formula, symmetry, theory, result
RbKWS4, P21/m, r2SCAN+rVV10, volume per atom 28.7 Å³ per atom
CaZn₂Al₅, #71, r2SCAN meta-GGA, mean net atomic charge of Ca from Bader analysis 1.38 e; mean net atomic charge of Zn from Bader analysis -1.83 e; mean net atomic charge of Al from Bader analysis 0.46 e
KGe₂VCl₈, #2, r2SCAN+U+rVV10, hole effective mass at 2° from the normal to the bc plane 1.6 m0; effective mass of holes in the b direction 2.0 m0
SmFeC₂, #38, r2SCAN meta-GGA, mean net atomic charge of Sm from Bader analysis 1.71 e; mean net atomic charge of Fe from Bader analysis 0.42 e; mean net atomic charge of C from Bader analysis -1.07 e
Ca₃Al₂Si₃O₁₂, #230, HSE06 hybrid DFT, theoretical energy gap 7.07 eV
Sr6S5, C2/m, r2SCAN+rVV10, electron band mass 0.57 m0
Ca₃RuGa₃, #12, r2SCAN meta-GGA, ε2^inter(3 eV) 8.2; ε2^inter(5 eV) 5.2
Sc₂NiPd, #123, r2SCAN meta-GGA, mean net atomic charge of Sc from Bader analysis 1.54 e; mean net atomic charge of Ni from Bader analysis -1.40 e; mean net atomic charge of Pd from Bader analysis -1.69 e
Ca₃BiAs, #59, r2SCAN+rVV10, bulk modulus 41 GPa
ZnAl, #166, r2SCAN meta-GGA, unscreened intraband plasma energy 10.44 eV; smallest principal value of unscreened ħω_p 10.11 eV; lowest bulk plasmon energy 14.29 eV; plasmonic FOM (−Re ε/Im ε) at 633 nm 1.2; solar energy absorption of an opaque layer 13 %; VLT (10 nm film) 8 %
CuPtSbS₃, #19, HSE06 hybrid DFT, theoretical energy gap 1.28 eV
Nb12PtGa3, Pmmm, r2SCAN meta-GGA, L* (CIELAB colour) 83; a* (CIELAB colour) 0.00; CIE 1976 b* coordinate 5; C* (CIELAB color) 5